First-principles data

formula & symmetry & case & theory & remark & result \\
\hline
bare Ir(111) & - & N atom (bonded to 2 C and Zr, and to Ir of the surface; one of 2 alike) of intact adsorbed Zr(NMe2)4, coverage 0.98 per nm² & r²SCAN on r²SCAN+rVV10 geometries & - & ground-state q$_{Bader}$(N) -1.15 e; Bader charge on core-ionised N, counting the hole's positive charge -1.16 e; ΔN$_{Bader}$ of the adsorbate (core-hole state minus ground state, overestimates charge transfer) 0.69 \\
gaseous GeEtCl & - & name: chloro(ethyl)germanium & ωB97M-V without VV10//ωB97X-D3(BJ) & not checked against measurements & static isotropic electronic polarizability α$_{iso}$ 11.0 Å³ \\
a-In-Ga-O (cation ratio In:Ga = 1:5) & - & Ga atom (bonded to 4 O; 3.77 Å from the defect) at an O vacancy (charge +2; the missing O was bonded to 3 Ga; nearest metals Ga at 2.0 Å, Ga at 2.1 Å, Ga at 2.5 Å, In at 3.0 Å and Ga at 3.3 Å) & DFT-r2SCAN & such values missed their lab check; a learned potential made the glass & ⁷¹Ga quadrupole coupling constant (C_Q) -21.5 MHz; asymmetry parameter η of the electric field gradient tensor 0.59 \\
O vacancy near the amorphous SiO$_{2}$/amorphous InGaZnO$_{4}$ interface & - & 3.1 Å into the amorphous InGaZnO4 from interface 2, total charge 0, reaction: the O vacancy + H2 → 2 H on its cations & DFT-HSE06 & one path at one site in one model; an end point may not be fully relaxed; the path dips below its end; not checked against measurements & ΔE$_{FS}$ vs. neutral site + H$_{2}$(g) 0.30 eV \\
single gas-phase pair of neutral Sb and Ba atoms & - & lowest electronic state found, relative to the separate atoms & scalar-relativistic ωB97M-V & not checked against measurements & two-body interaction energy at 2.4 Å separation 0.437 eV; two-body interaction energy at 2.6 Å separation -0.715 eV \\
gaseous GeBr & - & - & ωB97M-V//PBE0-D3(BJ) & - & ground-state spin multiplicity (2S+1) 2 \\
TiN (100), bare & - & reaction Ru(chd)(CO)3 → Ru(chd)(CO)2* + CO* (Ru(chd)(CO)3 = tricarbonyl(1,3-cyclohexadiene)ruthenium) at a full inhibitor layer of acetic acid (bound by AcOH → C2H3O2* + ½ H2; 5.6 per nm²), less one molecule per cell,, 1.78 nm² cell, gas at 10 Pa & transition-state theory on optB88-vdW//r²SCAN+rVV10 & not checked against measurements; from a constrained structure, not a true saddle; its electronic state is in doubt; the product can fall back, so it assumes a further step that takes 1 s; with estimated vibrations & common logarithm of the net per-site reaction rate in s⁻¹ at 150 °C, competition from other reactions ignored -11.2; common logarithm of the net per-site reaction rate in s⁻¹ at 250 °C, competition from other reactions ignored -11.0; common logarithm of the net per-site reaction rate in s⁻¹ at 350 °C, competition from other reactions ignored -11.7 \\
decomposition of surface-bound H$_{2}$ to 2 surface-bound hydrogen atoms on the Mo(321) facet & - & - & optB88-vdW//rev-vdW-DF2 & not checked against measurements & reaction energy for separately adsorbed reactants and products -1.10 eV \\
m-HfO$_{2}$ & - & B in an interstitial position, charge 0, spin 1/2, about C1 symmetry, nucleus: Hf with 7 O at 2.10 to 2.21 Å and 1 B at 2.36 Å, 2.36 Å from the atom with the most spin & DD-PBE0 on HSE06 geometries & this charge is never the stable one & spin density integrated over the atom's Voronoi cell 0.217 electrons \\
reaction Rh(CH2CHCHCH2)(Cp)* + O* → Rh(CH2CHCCH2)(Cp)* + OH* on Rh(211) & - & - & r²SCAN+rVV10//rev-vdW-DF2 & the same calculation in rev-vdW-DF2 missed its lab check; the slab's lower magnetic state isn't used & activation energy relative to the separately adsorbed reactants 1.28 eV \\
gaseous CHCl & - & name: chloromethylene & PBE0-D3(BJ)//ωB97X-D3(BJ) & a ground state's spin is unsure & triplet energy relative to the singlet (without ZPE) -0.04 eV \\
O vacancy decorated with NH near the interface of amorphous Al$_{2}$O$_{3}$ on amorphous InGaZn$_{4}$O$_{7}$ & - & 0.2 Å into the amorphous Al2O3 from interface 1 & DFT-HSE06 & one site in one model; not checked against measurements & BE relative to a free NH radical (positive = bound), charge state 0 initial and final 5.24 eV \\
HNMe2 adsorbed on bare β-Ga2O3(010) & - & coverage 0.73 per nm², intact & r²SCAN+rVV10 & the surface is metastable, as it has a lower form & Q$_{Bader}$(adsorbate), net 0.17 e; vacuum level shift upon adsorption -0.86 eV \\
the gas-phase reaction [VI4]2 → 2 VI4 & - & - & PBE0-D3(BJ) & not checked against measurements; a ground state's spin is unsure; the dimer is a loose pair & heat of dissociation at 298 K 26.7 kJ/mol; reaction entropy at 298 K and 1 bar 180 J/(mol K) \\
gas-phase reaction GaH2(OEt) → GaH2(OH) + C2H4 & - & - & transition-state theory on CCSD(T)//PBE0-D3(BJ) & not checked against measurements & log10 k$_{uni}$ (s⁻¹) in the high-pressure limit at 200 °C -16.2; log10 k$_{uni}$ (s⁻¹) in the high-pressure limit at 300 °C -11.0; log10 k$_{uni}$ (s⁻¹) in the high-pressure limit at 400 °C -7.4 \\
Br⁻ formation via the gas-phase ion-pair process IrBr + e → Br⁻ + Ir⁺ + e & - & - & PBE0-D3(BJ)//ωB97X-D3(BJ) & not checked against measurements; a ground state's spin is unsure & 0 K thermochemical threshold energy 8.63 eV \\
CsCl-type RuSi(110) slab with one As-for-Si substitution 2.1 Å below its Ru/Si-terminated surface & - & - & RPBE on rescaled rev-vdW-DF2 geometries & the same calculation in rev-vdW-DF2 missed its lab check on pure metals & substitutional incorporation energy (As source: gaseous AsH$_{3}$ minus 3/2 H$_{2}$, Si sink: crystalline Si) 1.14 eV; segregation energy relative to the equivalent site 4.2 Å below the surface (negative if this site is favored) 0.03 eV \\
otherwise H-covered 3C-SiC(001)-2×1 & - & reaction C2H2(g) → C2H2* (addition to dangling bonds; one C atom bonds to each site) at the two atoms of one dimer (bare Si and bare Si), 1.52 nm² cell & r²SCAN+rVV10 & one of the step's bonds has already formed & ZPE contribution to the adsorption energy of the precursor state before reaction 0.06 eV \\
electron-induced heterolysis BCl$_{2}$(OH) → BCl$_{2}$⁺ + OH⁻ in the gas phase & - & - & CCSD(T)//ωB97X-D3(BJ) & not checked against measurements & 0 K thermochemical threshold energy 11.86 eV \\
Ruddlesden-Popper Sr4Ti3O10 with 2 Al for Ti and 1 O vacancy in 2 formula units & - & lowest arrangement found, stress-free, space group Amm2, the ideal Ruddlesden-Popper cell's axes a ≤ b, single domain at 0 K and fixed strain & r²SCAN+rVV10 with PBEsol's Born charges and ε∞ & this method missed its lab check & mean static relative permittivity 38.5; static ε$_{r}$ (E ∥ a) 45.6; zero-frequency dielectric constant for E ∥ b 45.6; static k value in the c direction 24.2 \\
zinc indium gallium oxide ZnInGaO$_{4}$ & R3m, rhombohedral & Er substituting for Ga, with the pure elements as reservoirs & rev-vdW-DF2 with HSE06 band edges & the guest's 4f shell is frozen; not checked against measurements & formation energy with the Fermi level at midgap -2.86 eV; equilibrium charge state for a mid-gap Fermi level 0.00 e \\
B1-phase GaN with Sc occupying 41.7% of cation sites & - & stress-free, one quasi-random Ga28Sc20N48 cell & DFT-r2SCAN & - & lattice parameter a 4.349 Å \\
tetragonal (P42/nmc) Hf0.5Zr0.5O2 with Y on 12.5% of the cation sites and compensating vacancies on 3.12% of the O sites & - & stress-free, one quasi-random Hf14Zr14Y4O62 cell & DFT (LDA) & the same calculation in r2SCAN+rVV10 missed its lab check & one third of the trace of the static dielectric tensor at fixed strain 31.0; smallest principal component of the clamped static dielectric tensor 25.7; middle eigenvalue of the static dielectric tensor at fixed strain 33.2; largest principal static dielectric constant at fixed strain 34.1 \\
amorphous Si3N4 with 4.3 NH2 and 4.3 NH per nm² & - & tetrakis(ethylmethylamido)hafnium adsorbed on a full inhibitor layer of acetic acid (bound by AcOH + NH2* → C2H3O2* + NH3; 4.3 per nm²), 1.16 nm² cell & transition-state theory on optB88-vdW//r²SCAN+rVV10 & not checked against measurements; crowded by its periodic images; one patch of a glass that a learned potential made; the slab has a lower form; with estimated vibrations & Arrhenius E$_{a}$ for molecular desorption at 250 °C 1.18 eV; common logarithm of k$_{des}$ in s⁻¹ for the molecularly adsorbed species leaving intact at 150 °C 6.4; common logarithm of k$_{des}$ in s⁻¹ for the molecularly adsorbed species leaving intact at 250 °C 9.1; common logarithm of k$_{des}$ in s⁻¹ for the molecularly adsorbed species leaving intact at 350 °C 10.9 \\
gaseous ZnEt(vinyl) & - & name: ethyl(vinyl)zinc & ωB97M-V//ωB97X-D3(BJ) & the ion is at best metastable & Zn 4s character of the excess-electron orbital in the relaxed anion 31 %; C 2p character of the excess-electron orbital in the relaxed anion 14 %; C 2s character of the excess-electron orbital in the relaxed anion 7 %; proportion of the additional electron's orbital in the relaxed negative ion not described by the free atoms' occupied shells 45 %; root-mean-square orbital radius r$_{rms}$ of the excess electron (relaxed anion) 2.9 Å \\
Ru at the Cu(111)/TiN(111) coincidence interface with N-terminated TiN & - & one solute atom per 0.66 nm², matched at 4:3 surface cells, rotated by 30°, TiN strained by -2.4% and -2.4% & DFT-r2SCAN & this method missed its lab check; an idealized interface, with no sites tried inside the TiN; the two sides sheared, so it depends on the coverage & Rice-Wang strengthening energy per solute atom (positive = strengthening, negative = embrittling), solute remaining on the TiN surface -0.23 eV; ΔW$_{sep}$ (solute on the TiN fracture surface) -0.06 J/m^2 \\
an isolated pair of neutral Br and Tl atoms & - & lowest electronic state found, spin-unrestricted & scalar-relativistic CCSD(T) & unlike r2SCAN's & number of unpaired electrons (n$_{α}$ − n$_{β}$) at r = 0.5 Å 2; number of unpaired electrons (n$_{α}$ − n$_{β}$) at r = 0.6 Å 0.00; number of unpaired electrons (n$_{α}$ − n$_{β}$) at r = 0.7 Å 0.00 \\
the gas-phase dissociative ionization e⁻ + allyl → C2H3⁺ + CH2 + 2 e⁻ & - & parent molecule: allyl radical & PBE0-D3(BJ)//ωB97X-D3(BJ) & not checked against measurements & 0 K thermochemical threshold energy 14.04 eV \\
Mo(NtBu)2(NMe2)2 adsorbed on Si(100)-(2×1), with one OH and one H on each dimer, and every OH on the same side of the row & - & coverage 0.42 per nm², intact & RPBE-D3//r²SCAN+rVV10 & not checked against measurements; at best metastable, as a reacted form is lower in r2SCAN+rVV10 & ΔE$_{ads}$ (negative means binding) -0.91 eV \\
a-MoO$_{3}$ surface (4.1 OH nm⁻²) representing the native oxide of molybdenum & - & full inhibitor layer of butylphosphonic acid (bound by BuPO3H2 + OH* → PC4H10O3* + H2O), 1.46 nm² cell, 3.4 molecules per nm² & ωB97M-V//r²SCAN+rVV10 & r2SCAN+rVV10 missed its lab check on layers' densities and losses; one patch of a glass that a learned potential made; sensitive to the site; some protons have moved & mean reaction energy, ΔE$_{rxn}$, per molecule -0.79 eV; energy change on re-adsorption of the most loosely bound inhibitor molecule -0.97 eV \\
clean α-quartz SiO$_{2}$(0001) with its dangling bonds closed by Si-O-Si linkages & - & reaction H2S → SH* + H* (dissociative adsorption), 1.44 nm² cell & RPBE//r²SCAN+rVV10 & r2SCAN+rVV10 missed its lab check on barriers; may be largely strain; the products lie above the transition state; the saddle covers only part of the step; the saddle may be that of another motion & forward barrier from the adsorbed state 2.50 eV; energy of the transition state with respect to the infinitely separated reactants 2.57 eV \\
lithium silver germanide Li$_{2}$AgGe & R-3m, rhombohedral & r2SCAN structure & LAK + Boltzmann transport with a constant mean free path & the same calculation in r2SCAN missed its lab check; so anisotropic that a polycrystal's value can lie far from the mean & weak-field ordinary Hall coefficient at 295 K with the magnetic field along the a axis 4.40 ×10⁻¹⁰ m³/C; ordinary weak-field Hall coefficient at 295 K with the field along the c axis (negative for electron-like carriers) 4.07 ×10⁻¹⁰ m³/C; ordinary ⟨R$_{H}$⟩ (295 K, B → 0, orientation average) 4.29 ×10⁻¹⁰ m³/C \\